Computed values

r2SCAN gives neutral antisite Al on the Co sublattice (Al_Co) in Rh2CoAl4 in P4/mmm, #123 (28-atom cell) a DOS within ~0.4 eV of EF of 0.315 states/eV per atom, a spin polarization around the Fermi energy of 12.20 %, a net spin magnetic moment per cell of 1.738 Bohr magnetons and a maximum local spin moment of 1.049 Bohr magnetons.
r2SCAN predicts that a substitutional W impurity at the Cr site (W_Cr) in Y2CrMoCSi2 in Cm, #8 (1 in 4) has a DOS within ~0.4 eV of EF of 0.353 states/eV per atom.
HSE06 predicts that Au4SiSb11Se12 in Cm, #8 has a DOS within ~0.4 eV of EF of 0.265 states/eV per atom.
PBEsol predicts that Sb substituting for Al in Co2AlSi2 in P-3m1 (1 in 6) has a DOS within ~0.4 eV of EF of 0.281 states/eV per atom.
HSE06 predicts that a substitutional Ga impurity at the Sb site (Ga_Sb) (next to 4 Ca and 8 Sb) in CaSb2 in Fddd, #70 (1 in 16) (remark: doubtful) has a DOS within ~0.4 eV of EF of 0.255 states/eV per atom.
PBEsol predicts that a neutral In-on-Pd antisite in Sc4RhPd2In in R-3m (32-atom cell) has a DOS within ~0.4 eV of EF of 0.672 states/eV per atom.
r2SCAN predicts that a neutral Ir vacancy defect (Vac_Ir) (5-fold site) in La2TiIr3Si4 in P-4m2, #115 (30-atom cell) has a DOS within ~0.4 eV of EF of 0.581 states/eV per atom.
HSE06 gives the neutral Ne interstitial (Ne_i) in IrZnIn2 in P63/mmc, #194 (32-atom cell) a DOS within ~0.4 eV of EF of 0.178 states/eV per atom.
r2SCAN+SOC predicts that a neutral Pt vacancy defect (Vac_Pt) (next to 4 Mg and 8 Pt) in MgPt6Al in P4/mmm, #123 (32-atom cell) has a DOS within ~0.4 eV of EF of 0.683 states/eV per atom.
HSE06 predicts that a substitutional Ta impurity at the Nb site (Ta_Nb) in HfNb2Mo3 in P4/mmm, #123 (1 in 8) has a DOS within ~0.4 eV of EF of 0.902 states/eV per atom.
r2SCAN+rVV10 predicts that a substitutional Si impurity at the Ge site (Si_Ge) in Ti4Co7Ge6 in Im-3m, #229 (1 in 12) has a DOS within ~0.4 eV of EF of 0.729 states/eV per atom.
LDA gives Ni substituting for Ir in Mg4IrPtSn2 in P-6m2 (1 in 4) a DOS within ~0.4 eV of EF of 0.230 states/eV per atom.
mBEEF gives La2Al4SnSi3 in Amm2 a DOS within ~0.4 eV of EF of 0.510 states/eV per atom and an E_mix (ref. LaAl2Si2 and LaAl2Sn2, both I4/mmm) of 19.53 meV/atom.
r2SCAN gives Cu substituting for Rh in YbRh2Si2 in I4/mmm (1 in 10) (remark: doubtful) a DOS within ~0.4 eV of EF of 2.208 states/eV per atom.
HSE06 gives a Fe substitutional (Fe_Cu) (site 1 of 2) in Cu in C2/m, #12 (1 in 27) a DOS within ~0.4 eV of EF of 0.238 states/eV per atom, a spin polarization around the Fermi energy of -7.59 %, a net spin magnetic moment per cell of 2.831 Bohr magnetons and a maximum local spin moment of 3.054 Bohr magnetons.
r2SCAN gives BaMoW2Se3 in P21/m, #11 a DOS within ~0.4 eV of EF of 0.388 states/eV per atom and an E_mix (ref. BaMo3Se3 and BaW3Se3, both P63/m) of -1.026 meV/atom.
LAK predicts that neutral antisite Rh on the Ca sublattice (Rh_Ca) in Ca2RhZn3 in R-3m, #166 (24-atom cell) has a DOS within ~0.4 eV of EF of 0.473 states/eV per atom.
r2SCAN gives InGa4As3Sb2 in R3m a DOS within ~0.4 eV of EF of 0.029 states/eV per atom.
r2SCAN predicts that neutral antisite Pd on the Sn sublattice (Pd_Sn) in Cu2PdSn in Pmn21, #31 (32-atom cell) has a DOS within ~0.4 eV of EF of 0.356 states/eV per atom.
LDA predicts that Au7AgSn2Sb2 in C2/m has a DOS within ~0.4 eV of EF of 0.402 states/eV per atom.
HISS predicts that a neutral Ni vacancy defect (Vac_Ni) (12-fold site) in ZrNi12 in I4/mmm, #139 (26-atom cell) has a DOS within ~0.4 eV of EF of 0.275 states/eV per atom, a spin polarization around the Fermi energy of 0.30 %, a net spin magnetic moment per cell of 19.09 Bohr magnetons and a maximum local spin moment of 1.029 Bohr magnetons.
r2SCAN predicts that FeNi5P in P4/mmm, #123 has a DOS within ~0.4 eV of EF of 0.484 states/eV per atom, a spin polarization around the Fermi energy of -31.12 % and a maximum local spin moment of 3.360 Bohr magnetons.
HSE06 predicts that a substitutional Cd impurity at the In site (Cd_In) in Ni3AuInBi in P3m1, #156 (1 in 6) has a DOS within ~0.4 eV of EF of 0.368 states/eV per atom.
r2SCAN+SOC gives ZrMoN2 in Pnma, #62 a DOS within ~0.4 eV of EF of 0.295 states/eV per atom.